Calculated properties

- As2BaPb2 [P-3m1, #164]: PBE VRH shear modulus G 7.29 GPa, Young's modulus (Voigt–Reuss–Hill average) 20.36 GPa, elastic constant C11 48.74 GPa, elastic constant C12 42.64 GPa, elastic constant C13 24.54 GPa
- SrBi2O6 [P-31m]: PBE calculated electronic band gap 1.2 eV; vs experiment: optical gap = 1.93 eV (diffuse reflectance)